{"formula": "the gas-phase protolysis Si(CH3)(OH)3 + H2O → Si(OH)4 + CH4", "xc": "r2SCAN-D4//ωB97X-D3(BJ)", "remark": "the same calculation in ωB97M-V missed its lab check on activation energies", "ΔH‡ (298 K, singlet path, vs. separated reactants) [kJ/mol]": 134.9}
{"formula": "the gas-phase oxidative addition TaHCp2 + CH4 → TaH2(CH3)Cp2", "xc": "r2SCAN-D4//ωB97X-D3(BJ)", "remark": "the same calculation in ωB97M-V missed its lab check on activation energies; strong spin-orbit coupling is left out", "ΔH‡ (298 K, singlet path, vs. separated reactants) [kJ/mol]": 26.9}
{"formula": "gas-phase reaction ReF6 + H2O2 → Re(OOH)F5 + HF", "xc": "PBE0-D3(BJ)//ωB97X-D3(BJ)", "remark": "the same calculation in ωB97M-V missed its lab check on activation energies; strong spin-orbit coupling is left out", "activation enthalpy at 298 K relative to the separated reactants on the doublet surface [kJ/mol]": 52.2}
{"formula": "the gas-phase ligand exchange SnCl2 + SiH2Cl2 → SnHCl + SiHCl3", "xc": "ωB97M-V//ωB97X-D3(BJ)", "remark": "not checked against measurements", "ΔH‡ (298 K, singlet path, vs. separated reactants) [kJ/mol]": 63.1}
{"formula": "gas-phase reaction HfCp2Cl2 + cyclo[OSiH2OSiH2OSiH2] → Hf(OSiH2OSiH2OSiH2(cyclo[CHCHCHCHCH]))CpCl2", "case": "second reactant: a molecular model of a siloxane ring of three Si; surface modeled: silica", "xc": "r2SCAN-D4//ωB97X-D3(BJ)", "remark": "not checked against measurements; another of the model's groups binds in the highest saddle, which may lie too low", "ΔH‡ (298 K, singlet path, vs. separated reactants) [kJ/mol]": 140.4}
{"formula": "the gas-phase abstraction Ti(N(CH3)2)2Cl2 + O → Ti(CH3NCH2)(N(CH3)2)Cl2 + OH", "xc": "PBE0-D3(BJ)//ωB97X-D3(BJ)", "remark": "the same calculation in ωB97M-V missed its lab check on activation energies; the saddle lies below the separated products", "enthalpy barrier at 298 K with respect to the free reactants on the triplet potential energy surface [kJ/mol]": -205.9}
{"formula": "vapor-phase conversion of CuI into CuH(CH3)I via CH4 oxidative addition", "xc": "ωB97M-V//ωB97X-D3(BJ)", "remark": "this method missed its lab check on activation energies", "enthalpy barrier at 298 K with respect to the free reactants on the triplet potential energy surface [kJ/mol]": 366.5}
{"formula": "gas-phase protolysis Hf(N(CH3)2)3Cp + HI → Hf(N(CH3)2)3I + CpH", "xc": "PBE0-D3(BJ)//ωB97X-D3(BJ)", "remark": "the same calculation in ωB97M-V missed its lab check on activation energies; a far lower saddle may exist", "ΔH‡ (298 K, singlet path, vs. separated reactants) [kJ/mol]": 99.1}
{"formula": "protonolysis reaction Ta(CH3)3Cl2 + CH3C(O)OH → Ta(CH3C(O)O)(CH3)2Cl2 + CH4 in the gas phase", "xc": "r2SCAN-D4//ωB97X-D3(BJ)", "remark": "the same calculation in ωB97M-V missed its lab check on activation energies", "ΔH‡ (298 K, singlet path, vs. separated reactants) [kJ/mol]": -11.9}
{"formula": "ligand-exchange pathway from HfI4 + GeH4 to HfHI3 + GeH3I in the gas phase", "xc": "r2SCAN-D4//ωB97X-D3(BJ)", "remark": "not checked against measurements", "ΔH‡ (298 K, singlet path, vs. separated reactants) [kJ/mol]": 123.0}
{"formula": "gas-phase reaction SiH2Cl2 + PH3 → PH2SiHCl2 + H2", "xc": "r2SCAN-D4//ωB97X-D3(BJ)", "remark": "the same calculation in ωB97M-V missed its lab check on activation energies", "ΔH‡ (298 K, singlet path, vs. separated reactants) [kJ/mol]": 198.2}
{"formula": "the gas-phase protolysis Ti(CH3)Cl3 + H2O2 → Ti(OOH)Cl3 + CH4", "xc": "r2SCAN-D4//ωB97X-D3(BJ)", "remark": "the same calculation in ωB97M-V missed its lab check on activation energies", "ΔH‡ (298 K, singlet path, vs. separated reactants) [kJ/mol]": 1.8}
{"formula": "gas-phase reaction NbCl5 + CH3SH → Nb(CH3S)Cl4 + HCl", "xc": "ωB97M-V//ωB97X-D3(BJ)", "remark": "this method missed its lab check on activation energies", "ΔH‡ (298 K, singlet path, vs. separated reactants) [kJ/mol]": 17.6}
{"formula": "ligand-exchange pathway from VCl4 + SiH2Cl2 to VHCl3 + SiHCl3 in the gas phase", "xc": "PW6B95-D3(BJ)//ωB97X-D3(BJ)", "remark": "not checked against measurements", "activation enthalpy at 298 K relative to the separated reactants on the doublet surface [kJ/mol]": 88.2}
{"formula": "gas-phase reaction B(CH3)3 + CH3OH → B(CH3)2(OCH3) + CH4", "xc": "PBE0-D3(BJ)//ωB97X-D3(BJ)", "remark": "the same calculation in ωB97M-V missed its lab check on activation energies", "ΔH‡ (298 K, singlet path, vs. separated reactants) [kJ/mol]": 68.2}
{"formula": "gas-phase reaction MoOCl3 + HCOOH → MoO(HCOO)Cl2 + HCl", "xc": "PBE0-D3(BJ)//ωB97X-D3(BJ)", "remark": "the same calculation in ωB97M-V missed its lab check on activation energies", "activation enthalpy at 298 K relative to the separated reactants on the doublet surface [kJ/mol]": -8.3}
{"formula": "gas-phase reaction RhCl3 + PH3 → Rh(PH2)Cl2 + HCl", "xc": "CCSD(T)//ωB97X-D3(BJ)", "remark": "the same calculation in ωB97M-V missed its lab check on activation energies; the saddle lies below the separated products; a ground state's spin is unsure; its basis overbinds saddles with such heavy atoms, so the barrier is probably too low", "ΔH‡ (298 K, singlet path, vs. separated reactants) [kJ/mol]": -86.4}
{"formula": "gas-phase protolysis SiH3N(CH3)2 + CH3C(O)OH → SiH2(N(CH3)2)(OC(CH3)(O)) + H2", "xc": "ωB97M-V//ωB97X-D3(BJ)", "remark": "this method missed its lab check on activation energies", "ΔH‡ (298 K, singlet path, vs. separated reactants) [kJ/mol]": 73.5}
{"formula": "gas-phase reaction Ta(CH3O)5 + N2H4 → Ta(NH2NH)(CH3O)4 + CH3OH", "xc": "PBE0-D3(BJ)//ωB97X-D3(BJ)", "remark": "the same calculation in ωB97M-V missed its lab check on activation energies; the saddle lies below the separated products", "ΔH‡ (298 K, singlet path, vs. separated reactants) [kJ/mol]": 4.2}
{"formula": "ligand-exchange pathway from Pt(CH2CHCH2)2 + Ga(CH3)3 to Pt(CH2CHCH2)(CH3) + Ga(CH2CHCH2)(CH3)2 in the gas phase", "xc": "PBE0-D3(BJ)//ωB97X-D3(BJ)", "remark": "not checked against measurements; the saddle lies below the separated products; a lower saddle may exist", "ΔH‡ (298 K, singlet path, vs. separated reactants) [kJ/mol]": 37.2}
{"formula": "gas-phase oxidative addition Ir(MeCp) + H2S → IrH(MeCp)(SH)", "xc": "r2SCAN-D4//ωB97X-D3(BJ)", "remark": "the same calculation in ωB97M-V missed its lab check on activation energies; strong spin-orbit coupling is left out", "ΔH‡ (298 K, singlet path, vs. separated reactants) [kJ/mol]": -135.1}
{"formula": "gas-phase reaction Ru(cymene) + C6H5OH → RuH(OC6H5)(cymene)", "case": "second reactant: a molecular model of a phenolic hydroxyl; surface modeled: an oxidised carbon mask, or a resist; cymene: p-cymene", "xc": "PW6B95-D3(BJ)//ωB97X-D3(BJ) (ωB97X-V for some structures)", "remark": "not checked against measurements; another of the model's groups binds in the highest saddle, which may lie too low", "enthalpy barrier at 298 K with respect to the free reactants on the triplet potential energy surface [kJ/mol]": -2.7}
{"formula": "conversion of CuI(g) and SiCl3(g) into Cu(g) and SiCl3I(g) via abstraction", "xc": "ωB97M-V//ωB97X-D3(BJ)", "remark": "this method missed its lab check on activation energies", "activation enthalpy at 298 K relative to the separated reactants on the doublet surface [kJ/mol]": -29.7}
{"formula": "protonolysis reaction RhCl(CO)2 + CH3C(O)OH → Rh(CH3C(O)O)(CO)2 + HCl in the gas phase", "xc": "ωB97M-V//ωB97X-D3(BJ)", "remark": "this method missed its lab check on activation energies", "ΔH‡ (298 K, singlet path, vs. separated reactants) [kJ/mol]": -26.7}
{"formula": "vapor-phase abstraction reaction of Nb(CH3)3Cl2 with chlorine atoms producing Nb(CH2)(CH3)2Cl2 and HCl", "xc": "r2SCAN-D4//ωB97X-D3(BJ)", "remark": "the same calculation in ωB97M-V missed its lab check on activation energies; the saddle lies below the separated products", "activation enthalpy at 298 K relative to the separated reactants on the doublet surface [kJ/mol]": -51.1}
{"formula": "gas-phase reaction ReCl5 + HI → ReCl4I + HCl", "xc": "CCSD(T)//ωB97X-D3(BJ) (ωB97X-V for some structures)", "remark": "the same calculation in ωB97M-V missed its lab check on activation energies; strong spin-orbit coupling is left out; its basis overbinds saddles with such heavy atoms, so the barrier is probably too low", "enthalpy barrier at 298 K with respect to the free reactants on the triplet potential energy surface [kJ/mol]": 11.8}
{"formula": "the gas-phase ligand exchange SnCl4 + Ga(CH3)3 → Sn(CH3)Cl3 + Ga(CH3)2Cl", "xc": "ωB97M-V//ωB97X-D3(BJ)", "remark": "not checked against measurements", "ΔH‡ (298 K, singlet path, vs. separated reactants) [kJ/mol]": 14.0}
{"formula": "gas-phase reaction Ga(CH3)2I + HI → Ga(CH3)I2 + CH4", "xc": "PBE0-D3(BJ)//ωB97X-D3(BJ)", "remark": "the same calculation in ωB97M-V missed its lab check on activation energies", "ΔH‡ (298 K, singlet path, vs. separated reactants) [kJ/mol]": 21.0}
{"formula": "ligand-exchange pathway from WOF4 + SiH2I2 to WOF3I + SiH2FI in the gas phase", "xc": "ωB97M-V//ωB97X-D3(BJ)", "remark": "not checked against measurements", "ΔH‡ (298 K, singlet path, vs. separated reactants) [kJ/mol]": 49.3}
{"formula": "homogeneous gas-phase ligand-transfer reaction WOF4 + SiH3N(CH3)2 → WO(N(CH3)2)F3 + SiH3F", "xc": "PBE0-D3(BJ)//ωB97X-D3(BJ) (ωB97X-V for some structures)", "remark": "not checked against measurements", "ΔH‡ (298 K, singlet path, vs. separated reactants) [kJ/mol]": -20.2}
{"formula": "the gas-phase protolysis SiCl(OH)3 + H2O → Si(OH)4 + HCl", "xc": "PBE0-D3(BJ)//ωB97X-D3(BJ)", "remark": "the same calculation in ωB97M-V missed its lab check on activation energies; part of the path wasn't followed, so the barrier may be higher", "ΔH‡ (298 K, singlet path, vs. separated reactants) [kJ/mol]": 46.9}
{"formula": "gas-phase abstraction by CH3 from the cobalt complex Co(tmeda)Cl2, yielding Co(CH3N(CH2)CH2CH2N(CH3)CH3)Cl2 and CH4", "case": "tmeda: tetramethylethylenediamine", "xc": "PW6B95-D3(BJ)//ωB97X-D3(BJ)", "remark": "the same calculation in ωB97M-V missed its lab check on activation energies; spin-contaminated", "enthalpy barrier at 298 K with respect to the free reactants on the triplet potential energy surface [kJ/mol]": 34.8}